crystal  symmetry  system  theory  remark  result
2H-MoS2  P6_3/mmc, no. 194  H_{i} defect, 2H polytype, at the measured lattice, charge -1, atom: S with 1 H at 1.44 Å and 3 Mo at 2.43 to 2.74 Å, 1.4 Å from the defect  r2SCAN ΔSCF  such values missed their lab check, which had only other elements  S 2p core-electron binding energy shift (ΔCEBE) relative to the pristine lattice 0.01 eV; S 2p initial-state CLS vs. defect-free bulk -0.09 eV; final-state term of the S 2p CLS (referenced to the defect-free bulk) 0.10 eV
monoclinic Ga2O3  -  S_{O} defect, charge +2, on the O site with 3 Ga at 1.84 to 1.94 Å, atom: S with 1 O at 1.69 Å and 3 Ga at 2.25 to 2.68 Å, part of the defect  PBEsol ΔSCF on r2SCAN geometries  such values missed their lab check, which had only other elements  S 2p core-level binding energy shift relative to substitutional S on the O site in charge state 0 2.79 eV
wurtzite ZnO  -  S_{O}–Li_{i}, charge +1, atom: S with 4 Zn at 2.25 to 2.27 Å and 1 Li at 2.57 Å, part of the defect  PBEsol ΔSCF on r2SCAN geometries  such values missed their lab check, which had only other elements  S 2p core-level binding energy shift relative to substitutional S on the O site in charge state 0 0.52 eV
Si-I  -  S_{Si}–Zn_{Si}, charge 0, atom: S with 3 Si at 2.34 Å and 1 Zn at 2.61 Å, part of the defect  PBEsol ΔSCF on r2SCAN geometries  such values missed their lab check, which had only other elements; one k-point can split like atoms by about 0.3 eV; less sure, as charge may have moved towards the hole  S 2p core-level binding energy shift relative to substitutional S on the Si site in charge state 0 0.45 eV
2H-WS2  -  N_{S}–Va_{S}, 2H polytype, at the measured lattice, charge +1, atom: S with 3 W at 2.37 to 2.42 Å, 3.3 Å from the defect  PBEsol ΔSCF on r2SCAN geometries  such values missed their lab check, which had only other elements  S 2p core-electron binding energy shift (ΔCEBE) relative to the pristine lattice 0.51 eV
monoclinic HfO2  P21/c  C on O's site next to S on O's site, charge 0, on the O site with 3 Hf at 2.04 to 2.14 Å and the O site with 4 Hf at 2.14 to 2.25 Å, atom: S with 1 C at 1.82 Å and 6 Hf at 2.51 to 3.04 Å, part of the defect  PBEsol ΔSCF on r2SCAN geometries  such values missed their lab check, which had only other elements  S 2p core-level binding energy shift relative to substitutional S on the O site in charge state 0 1.58 eV
low quartz (SiO2)  -  P_{Si}–S_{O}, charge +1, atom: S with 1 P at 2.00 Å and 1 Si at 2.13 Å, part of the defect  PBEsol ΔSCF on r2SCAN geometries  such values missed their lab check, which had only other elements  S 2p core-level binding energy shift relative to substitutional S on the O site in charge state 0 1.90 eV
wurtzite GaN  P63mc  S on N's site next to a vacancy of N, charge 0, atom: S with 4 Ga at 2.26 to 2.40 Å, part of the defect  PBEsol ΔSCF on r2SCAN geometries  such values missed their lab check, which had only other elements  S 2p core-level binding energy shift relative to substitutional S on the N site in charge state +1 -0.47 eV